Calculated properties

[r2SCAN] K3NbO4 in I-42m: ΔE for K2O(s) release = 1.40 eV per formula unit
[r2SCAN] K2O3Sn in Cmcm: ΔE for K2O(s) release = 1.22 eV per formula unit